{"formula": "rhombohedral As4 B1 Ga2 In1", "sg": "R3m, #160", "case": "-0.8% biaxial strain parallel to (0001)", "xc": "GFN1-xTB (tight binding)", "volume [Å³/atom]": 21.4}
{"formula": "tetragonal O1 S1 Zn2", "sg": "P-4m2, #115", "xc": "PBEsol", "volume [Å³/atom]": 15.1}